chalcopyrite In0.5Al0.5As by r²SCAN+rVV10 => mean linear thermal expansion (100 K) 1.5 ppm/K, mean linear thermal expansion (200 K) 4.0 ppm/K, mean linear thermal expansion (300 K) 4.8 ppm/K, mean linear thermal expansion (400 K) 5.2 ppm/K, mean linear thermal expansion (500 K) 5.4 ppm/K, mean linear thermal expansion (700 K) 5.5 ppm/K
ordered Ga0.75Al0.25N (Cm) by r²SCAN => mean linear thermal expansion (100 K) 0.6 ppm/K, mean linear thermal expansion (200 K) 2.2 ppm/K, mean linear thermal expansion (300 K) 3.6 ppm/K, mean linear thermal expansion (400 K) 4.5 ppm/K, mean linear thermal expansion (500 K) 5.0 ppm/K, mean linear thermal expansion (700 K) 5.6 ppm/K
CuZrSi (Pnma) by r²SCAN => mean linear thermal expansion (100 K) 5.3 ppm/K, mean linear thermal expansion (200 K) 8.4 ppm/K, mean linear thermal expansion (300 K) 9.4 ppm/K, mean linear thermal expansion (400 K) 9.8 ppm/K, mean linear thermal expansion (500 K) 10.1 ppm/K, mean linear thermal expansion (700 K) 10.3 ppm/K
TiN by r²SCAN => mean linear thermal expansion (1000 K) 9.3 ppm/K, mean linear thermal expansion (1300 K) 9.5 ppm/K
ordered Ge0.125Si0.875 (P-43m) by r²SCAN => mean linear thermal expansion (1000 K) 4.7 ppm/K, mean linear thermal expansion (1300 K) 4.8 ppm/K
orthorhombic SiSe2 by r²SCAN+rVV10 => mean linear thermal expansion (100 K) 28.0 ppm/K, mean linear thermal expansion (200 K) 29.0 ppm/K, mean linear thermal expansion (300 K) 30.0 ppm/K
post-titanite CaGe2O5 by r²SCAN => mean linear thermal expansion (100 K) 2.3 ppm/K, mean linear thermal expansion (200 K) 5.3 ppm/K, mean linear thermal expansion (300 K) 7.1 ppm/K, mean linear thermal expansion (400 K) 8.0 ppm/K, mean linear thermal expansion (500 K) 8.5 ppm/K, mean linear thermal expansion (700 K) 9.0 ppm/K
ordered Ga0.5Al0.5Sb (P-4m2) by r²SCAN+rVV10 => mean linear thermal expansion (1000 K) 6.1 ppm/K, mean linear thermal expansion (1300 K) 6.1 ppm/K